Simulation summary

GaN(000-1)–LaPt2 interface
functional: DFT-r2SCAN
interface energy E_int: 1.13 J/m^2

6H-SiC(000-1)–Pt3Sn interface
functional: DFT-r2SCAN
interface energy E_int: -0.10 J/m^2

6H-SiC(0001)–Au3Cu interface
functional: DFT-r2SCAN
interface energy E_int: 1.22 J/m^2

Mg on 3C-SiC(110)
functional: DFT-r2SCAN
interface energy E_int: 1.58 J/m^2

InAs(110)–Mo3Si interface
functional: DFT-r2SCAN
interface energy E_int: 1.72 J/m^2

AlN(000-1)–Pd3Sn interface
functional: DFT-r2SCAN
interface energy E_int: 2.12 J/m^2

CdTe(001)–YPt2 interface
functional: DFT-r2SCAN
interface energy E_int: 0.52 J/m^2

BP(001)–RhSi interface
functional: DFT-r2SCAN
interface energy E_int: 1.33 J/m^2

Ge(001)–Nb3In interface
functional: DFT-r2SCAN
interface energy E_int: 0.40 J/m^2

Si(111)–Ni3Si interface, with interfacial H
functional: DFT-r2SCAN
interface energy E_int: 0.56 J/m^2

ZnO(000-1)–TiTe interface
functional: DFT-r2SCAN
interface energy E_int: -4.00 J/m^2

ZnO(0001)–ScGa3 interface
functional: DFT-r2SCAN
interface energy E_int: -4.25 J/m^2

ZnS(001)–ScB12 interface
functional: DFT-r2SCAN
interface energy E_int: 1.33 J/m^2

TaNi2 on 4H-SiC(000-1)
functional: DFT-r2SCAN
interface energy E_int: 1.63 J/m^2

GaN(000-1)–ScGa3 interface
functional: DFT-r2SCAN
interface energy E_int: 0.42 J/m^2

ZnO(0001)–YGa6 interface
functional: DFT-r2SCAN
interface energy E_int: -0.17 J/m^2

O-terminated diamond(111)–GdB6 interface
functional: DFT-r2SCAN
interface energy E_int: -7.40 J/m^2

N-terminated diamond(110)–W5Si3 interface
functional: DFT-r2SCAN
interface energy E_int: 6.18 J/m^2

Si(111)–Sc3Si5 interface, with interfacial Al
functional: DFT-r2SCAN
interface energy E_int: 0.60 J/m^2

Si(001)–Y2In interface
functional: DFT-r2SCAN
interface energy E_int: -0.44 J/m^2

Ge(111)–TiRh3 interface
functional: DFT-r2SCAN
interface energy E_int: 0.18 J/m^2

3C-SiC(001)–Ti3Pt5 interface
functional: DFT-r2SCAN
interface energy E_int: 1.03 J/m^2

AlGaAs2(110)–PtSn2 interface
functional: DFT-r2SCAN
interface energy E_int: 0.80 J/m^2

HfSi2 on Si(001), with segregated Ir
functional: DFT-r2SCAN
interface energy E_int: 0.60 J/m^2